DFT-PBE gives Ca3ZnF8 in Cmmm a volume of 13 Å³ per atom.